When Ca3MgO in Pm-3m is calculated with DFT-r2SCAN, the elastic shear modulus is 25 GPa and the elastic modulus (E) is 63 GPa. When Pr4IrAl in No. 216 is calculated with DFT-r2SCAN, the bulk elastic modulus is 59 GPa. When YZr2N3 in No. 164 (spin-orbit: if heavy) is calculated with phonons alone in r2SCAN, at 300 K, the intrinsic (phonon-limited) resistivity ρ at 300 K is 19.12 uOhm cm and the r2SCAN electron mean free path at 300 K, including any spin-orbit correction is 6.5 nm. We ran DFT-r2SCAN on TlIn3 in Pm-3m and found that its E_f is 0.02 eV per atom. We ran the bands' velocities (r2SCAN, with PBEsol's spin-orbit correction) on PtAu3Ga2 in No. 36 and found that its plasma energy ħω_p calculated with r2SCAN, including any SOC shift is 4.71 eV. We ran r2SCAN+U on Li2NiMn(PO4)2(010) surface in No. 11 and found that its surface energy per unit area is 0.81 J m-2. We ran DFT-r2SCAN on LaPS in No. 62 and found that its E_f is -1.90 eV per atom. When Na3Sr2SbO6 in No. 70 is calculated with PBE0, the high-frequency dielectric constant ε∞ is 3.00, the lowest zone-center optical phonon frequency is 66 1/cm and the highest Γ-point phonon frequency including LO–TO splitting is 600 1/cm. When In2SnSe4 in Pnma is calculated with r2SCAN+rVV10, the magnetic moment per atom is 0.00 Bohr magnetons per atom. We ran r2SCAN with spin-orbit coupling on Mo3Al4Si2 in No. 5 and found that its r2SCAN+SOC band gap is 0.00 eV. We ran TASK on TiGe4O10 in No. 2 and found that its calculated energy band gap is 2.79 eV. We ran r2SCAN+rVV10 on In5Se8 in P-42m and found that its bulk elastic modulus is 25 GPa. When YAlSe3 in No. 6 is calculated with r2SCAN+rVV10, the E_f is -1.57 eV per atom. We ran DFT-r2SCAN on η-Hf3N2 in R-3m and found that its bulk elastic modulus is 223 GPa. When the (10-17) surface of Y2Se in R-3m is calculated with DFT-r2SCAN, the work function Φ is 2.77 eV. When ferroelectric LiNbO3 in R3c (temperature: 300) is calculated with DFT-HSE06, the HSE06 lattice thermal conductivity κ_lat in the c direction at 300 K from the phonon Boltzmann equation is 4.95 W m⁻¹ K⁻¹. Experimentally, it has a thermal conductivity of 4.4 W/(m K) (single crystal, along c, 300 K).